Simulation summary

At the PBEsol+D3 level, the (11-20) facet of GaAl2As3 (P3m1) (film thickness 4.0 Å) shows an electron affinity of 3.6 eV. At the LDA level, the (11-20) facet of Co5Cu2 (R-3m) (film thickness 3.7 Å) shows a calculated band gap of 0.0 eV.